sinoite (Si2N2O), missing oxygen atom (VO), charge 0, atom: N with 3 Si at 1.73 to 1.76 Å, 2.5 Å from the defect
functional: HSE06 ΔSCF on r²SCAN geometries
remark: such values missed their lab check
core-level N 1s binding-energy shift (relative to the perfect crystal): -0.04 eV

hexagonal La2O3 (space group P-3m1, no. 164), substitutional manganese on the lanthanum site (MnLa), N↑ − N↓ equivalent to 4 μB at q = 0 and 5 μB at q = -1
functional: DD-r²SCAN
remark: such values missed their lab check
relaxation energy (charge 0, from the geometry of charge -1): 1.88 eV
relaxation energy (charge -1, from the geometry of charge 0): 2.58 eV

amorphous form of InGaZnO4, Ga atom (bonded to 4 O; 3.99 Å from the defect) at an O vacancy holding one H (charge +1; as H on metal; the missing O was bonded to 1 In, 1 Ga and 2 Zn; nearest metals Ga at 2.0 Å, Zn at 2.2 Å, Zn at 2.4 Å, In at 3.0 Å and Ga at 3.1 Å)
functional: r2SCAN
remark: such values missed their lab check; a learned potential made the glass
quadrupole coupling C_Q of ⁷¹Ga: -14.6 MHz
field-gradient asymmetry η: 0.75

a-InGaZnO (In:Ga:Zn = 1:3:6), O atom (neighbours Ga at 1.84 Å (which has 4 O), Ga at 1.90 Å (4 O), Zn at 2.12 Å (4 O)), non-defective cell, melt-quench realization 2, spectrum broadened by 1 eV, photon energies calibrated using the experimental ZnO peak
functional: LAK with a full core hole on r²SCAN geometries
remark: such values missed their lab check; a learned potential made the glass
onset of the O K-edge absorption (where the cross-section reaches 0.25 Mb): 532.48 eV
centroid of the O K-edge absorption (over 528 to 548 eV): 538.34 eV
peak energy of the O K-edge absorption (the only peak): 534.5 eV

corundum-type Ga2O3, substitutional boron on the gallium site (BGa), isotropic average, 1×10²⁰ cm⁻³ neutral defects, B displaced from the lattice site after relaxation
functional: PBEsol (partly with r²SCAN force constants) + T-matrix and Boltzmann transport
remark: the same calculation in r2SCAN missed its lab check; the change in the bonds probably reaches beyond the atoms calculated
lattice thermal conductivity at 300 K (free paths limited by boundaries to 20 nm): 5.03 W/(m K)
lattice thermal conductivity at 300 K (free paths limited by boundaries to 100 nm): 7.44 W/(m K)
lattice thermal conductivity at 300 K (free paths limited by boundaries to 1000 nm): 10.8 W/(m K)

a-InGaZnO (In:Ga:Zn = 3:1:2), O atom (neighbours In at 2.08 Å (which has 6 O), In at 2.10 Å (5 O), In at 2.10 Å (5 O)), defect-free quenched configuration #4
functional: r2SCAN
remark: not checked against measurements; a learned potential made the glass
initial-state O 1s binding-energy shift (relative to its element's mean in the defect-free film): -0.68 eV

the reaction Rh(acac)3(g) + 9/2 N2H4(g) → Rh(s) + 9 HCN(g) + 6 CO(g) + 15 H2(g), acac: acetylacetonate
functional: r²SCAN+rVV10//rev-vdW-DF2
remark: this method missed its lab check, putting depositions too far uphill
electronic reaction energy: 22.83 eV
reaction free energy with each gas at 1 bar (200 °C): 1.90 eV
reaction free energy with each gas at 1 bar (300 °C): -1.56 eV
reaction free energy with each gas at 1 bar (400 °C): -5.06 eV

reaction 7/3 IrAl(s) + IrCl(CO)3(g) → Al2O3(s) + 10/3 Ir(s) + 3 C(s) + 1/6 [AlCl3]2(g)
functional: RPBE//rev-vdW-DF2
remark: this method missed its lab check, putting depositions too far uphill
electronic reaction energy: -5.84 eV
reaction free energy with each gas at 1 bar (200 °C): -4.38 eV
reaction free energy with each gas at 1 bar (300 °C): -4.09 eV
reaction free energy with each gas at 1 bar (400 °C): -3.80 eV

wurtzite GaN (space group P63mc, no. 186), complex formed by a missing gallium atom and substitutional fluorine on the nitrogen site (VGa–FN), N↑ − N↓ equivalent to 1 μB at q = 0 and 0 μB at q = -1
functional: r2SCAN
remark: such energies were too low in their lab check
vertical emission energy if radiative (electron capture at charge 0): 0.81 eV
vertical photoionization energy (electron release from charge -1): 1.64 eV
vertical emission energy if radiative (hole capture at charge -1): 0.72 eV
vertical photoionization energy (hole release from charge 0): 1.56 eV

hexagonal NiPdP (space group P-62m, no. 189), cell and coordinates from the r²SCAN meta-GGA
functional: PBEsol + Boltzmann transport with a constant mean free path
remark: the same calculation in r2SCAN missed its lab check
apparent carrier density from the size of the mean Hall coefficient at 295 K: 4.63 ×10²² cm⁻³
Hall mobility at 295 K per nm of mean free path: 1.12 cm²/(V s)

a 4-layer stack of WSe2 in AbA BcB CbC BcB stacking, sites lettered from the bottom, anions in capitals
functional: HSE06 on r²SCAN+rVV10 geometries
remark: not checked against measurements
share of the conduction band minimum on layer 1 from the bottom: 14 %
share of the conduction band minimum on layer 2 from the bottom: 32 %
share of the conduction band minimum on layer 3 from the bottom: 38 %
share of the conduction band minimum on layer 4 from the bottom: 16 %

Y adatom on free-standing monolayer 2H-MoTe2
functional: rev-vdW-DF2
remark: not checked against measurements
formation energy when neutral (from hcp Y): 2.33 eV

gaseous MoCl3(OEt), name: trichloro(ethoxo)molybdenum
functional: ωB97M-V without VV10//ωB97X-D3(BJ)
remark: not checked against measurements
mean static electronic polarizability: 17.2 Å³

wurtzite ZnO (space group P63mc, no. 186), complex formed by hydrogen in an interstitial position and substitutional tin on the zinc site (H(i)–Sn(Zn)), charge +1, atom: Zn with 4 O at 1.94 to 2.03 Å, 2.3 Å from the defect
functional: r²SCAN ΔSCF
remark: such values missed their lab check, which had only other elements
core-level Zn 2p binding-energy shift (relative to the perfect crystal): 0.69 eV
initial-state part of the Zn 2p shift (relative to the perfect crystal): 0.79 eV
final-state (screening) part of the Zn 2p shift (relative to the perfect crystal): -0.10 eV

SiClF3(ads) → SiF3(ads) + Cl(ads) on Si-terminated NiSi2(111)
functional: RPBE//rev-vdW-DF2
energy of the transition state relative to the gas-phase reactant: 1.14 eV

gas-phase dissociative electron attachment e⁻ + SiF3(dmae) → SiF3 + dmae⁻, dmae: 2-dimethylaminoethoxo
functional: PBE0-D3(BJ)//ωB97X-D3(BJ)
remark: not checked against measurements
thermochemical threshold energy at 0 K: 3.66 eV